Simulation summary

RPBE//r²SCAN+rVV10 gives the etch step (*N)2Si(OH)2 + H2O(g) + H2O(g) → (*N)Si(OH)3 + *NH + H2O(g) (H2O breaking the Si-N back bond, with a second H2O as the proton's relay; once the site has reacted with 1 H2O; the site also has a dative bond to *NH2) on β-Si3N4(0001) with surface group densities of 6.0 nm⁻² for OH and 6.0 nm⁻² for NH (1.50 nm² surface cell) (remark: not checked against measurements; a better way to the gas may need less; includes the relief of any strain from the step before; the surface is metastable, as it has a lower form) a desorption energy of the gaseous product of 0.10 eV. RPBE//r²SCAN+rVV10 gives the etch step *NH2 + *NH → *N + NH3(g) (NH3 forming from NH2 and a neighbouring NH; once the site has reacted with 3 HBr) on clean AlN(10-10) (0.93 nm² surface cell) (remark: not checked against measurements; a better way to the gas may need less) a desorption energy of the gaseous product of 0.68 eV. RPBE//r²SCAN+rVV10 gives the etch step (*O)2SiCl2 + HCl(g) + H2O(g) → (*O)SiCl3 + *OH + H2O(g) (HCl breaking the Si-O back bond, with H2O as the proton's relay; once the site has reacted with 1 HCl) on α-cristobalite SiO2(101) with 4.9 single silanols per nm² (1.63 nm² cell) (remark: not checked against measurements; a better way to the gas may need less) a desorption energy of the gaseous product of 0.26 eV. HSE06-D3(BJ)//r²SCAN+rVV10 predicts that the ligand transfer F* + CH3COOH → CH3COO* + HF, which hands CH3COO to a top Hf atom (originally bonded to 5 F and 3 O) on fluorinated m-HfO2(-111) with 18.3 F/nm² (1.31 nm² surface cell) (remark: not checked against measurements; includes a rearrangement after desorption; other bonds change too; the ligand ends on another atom; the starting site has a lower form; the surface is metastable, as it has a lower form) has a desorption energy of the gaseous product of -0.21 eV. rev-vdW-DF2//r²SCAN+rVV10 predicts that the etch step *OH + *OH → *O + H2O(g) (H2O forming from OH and a neighbouring OH; once the site has reacted with 2 HCl) on pristine bixbyite In2O3(111) (1.78 nm² surface cell) (remark: not checked against measurements; a better way to the gas may need less; the product is barely a minimum) has a desorption energy of the gaseous product of 1.13 eV. HSE06-D3(BJ)//r²SCAN+rVV10 with a CCSD(T) cluster correction gives the etch step (*C)3Si• + Br2(g) → (*C)3SiBr + Br(g) (the dangling bond taking Br from Br2) on 4H-SiC(0001), with one H on each top Si atom (0.98 nm² cell) (remark: not checked against measurements; on the hexagonally stacked one of this polytype's two terraces) a desorption energy of the gaseous product of 0.16 eV. r²SCAN+rVV10 predicts that the etch step *Al + *OH + HCl(g) → *Al-Cl + H2O(g) (HCl turning OH into H2O; once the site has reacted with 1 HCl) on bare α-Al2O3(1-102) (1.22 nm² cell) (remark: not checked against measurements; includes a rearrangement after desorption) has a desorption energy of the gaseous product of 1.38 eV. r²SCAN+rVV10 gives the ligand transfer Cl* + Si(CH3)3(NMe2) → NMe2* + SiCl(CH3)3, which hands NMe2 to a top Mg atom (originally bonded to 5 Cl) on MgCl2(10-14) (1.56 nm² cell) (remark: not checked against measurements; includes a rearrangement after desorption) a desorption energy of the gaseous product of -0.68 eV. RPBE//r²SCAN+rVV10 predicts that the etch step (*O)SiF3 + HF(g) → *OH + SiF4(g) (HF breaking the last Si-O back bond, with a neighbouring group of the surface as the proton's relay; once the site has reacted with 2 HF; the site also has a dative bond to *NH2) on non-crystalline Si2N2O with functional groups at areal densities of 1.7 nm⁻² (NH2), 3.4 nm⁻² (OH) and 3.4 nm⁻² (NH) (reactive Si, pre-reaction bond lengths F 1.64, F 1.64, F 1.67, N 1.74, O 1.77 Å, 1.77 Å bond broken, 1.18 nm² supercell) (remark: not checked against measurements; a better way to the gas may need less; its edge-sharing tetrahedra may be unusually reactive; one patch of a glass that a learned potential made; one site of one small amorphous model; other bonds change too; the reference surface relaxed to a lower form; the surface is metastable, as it has a lower form) has a desorption energy of the gaseous product of -0.34 eV. r²SCAN+rVV10 predicts that the reaction O-H* + Hf(NMe2)4 → O-Hf(NMe2)3* + HNMe2 (first ligand exchange) on hydroxylated wurtzite ZnO(10-10), with 3.0 terminal OH, 3.0 bridging OH and 3.0 H2O per nm² (1.34 nm² cell) (remark: not checked against measurements; includes a rearrangement after desorption) has a desorption energy of the gaseous product of 0.09 eV. rev-vdW-DF2//r²SCAN+rVV10 predicts that the ligand transfer F* + SiCl2(CH3)2 → Cl* + SiFCl(CH3)2, which hands Cl to the added Ga atom (originally bonded to 6 F) on GaF3(01-12) with a single GaF3 unit added (2.01 nm² surface cell) (remark: not checked against measurements; includes a rearrangement after desorption; the product has a lower form) has a desorption energy of the gaseous product of -0.27 eV. r²SCAN+rVV10 gives the etch step *PH2 + *PH → *P + PH3(g) (PH3 forming from PH2 and a neighbouring PH; once the site has reacted with 3 HF) on bare GaP(110) (1.25 nm² cell) (remark: not checked against measurements; a better way to the gas may need less; the product's form varies between like surfaces) a desorption energy of the gaseous product of 1.41 eV.